SnNiHf₁₀Sb₄ (space group I422, #97) by r²SCAN -> shear modulus G 61 GPa, modulus of elasticity in tension 159 GPa
film of MgCl₂ (0001) on LaSeF (0001) by r²SCAN+rVV10 with HSE06 band edges -> hole barrier from MgCl₂ into LaSeF -4.45 eV, electron barrier from LaSeF into MgCl₂ 0.101 eV
I41/amd MoB(001) on I4/mmm PbF4(001) by r²SCAN+rVV10 with HSE06 band edges (remark: this method failed a lab check: a barrier's change between two metals on one substrate) -> ΦBn 0.0603 eV, ΦBp 3.70 eV
film of TlI (010) on BaI₂ (001) by r²SCAN+rVV10 with HSE06 band edges -> hole barrier from TlI into BaI₂ 0.402 eV, electron barrier from BaI₂ into TlI -1.24 eV
P-3m1 SrMg2As2(0001) on Pmn21 Cu2CdGeS4(010) by r²SCAN+rVV10 with HSE06 band edges -> hole barrier from SrMg₂As₂ into Cu₂CdGeS₄ 1.24 eV, electron barrier from Cu₂CdGeS₄ into SrMg₂As₂ 1.40 eV
SiGe (100) with a Ni₃Si overlayer by r²SCAN -> interfacial energy 1.04 J/m²
CaZnF₄ (101) with a Nb₂AlC (0001) overlayer by r²SCAN+rVV10 with HSE06 band edges (remark: this method failed a lab check: a barrier's change between two metals on one substrate) -> ΦBn 1.59 eV, ΦBp 6.24 eV
film of BeO (101̄0) on RbSmO₂ (101̄1) by r²SCAN+rVV10 with HSE06 band edges (remark: 4f levels left out) -> hole barrier from BeO into RbSmO₂ -3.22 eV, electron barrier from RbSmO₂ into BeO 1.49 eV
Os₃TiZrSc (space group I4/mmm, #139) by r²SCAN -> cell volume per atom 16.1 Å^3/atom
interface of AlGaN (12.5% Al) with AlN, coherently strained to (0001)-oriented GaN by HSE06 with spin–orbit coupling (remark: this method failed a lab check: barrier for holes) -> hole barrier from Al₀.₁₂₅Ga₀.₈₇₅N into AlN 0.400 eV
PtO₂/GaS heterobilayer by r²SCAN+rVV10 with HSE06 band edges (remark: this method failed a lab check: barrier for holes) -> hole barrier from GaS into PtO₂ 1.35 eV
Zr (101̄0) deposited on W₂C (010) by r²SCAN+rVV10 -> separation work 5.40 J/m², minimum distance across the interface d_min 2.12 Å, CPD -0.972 eV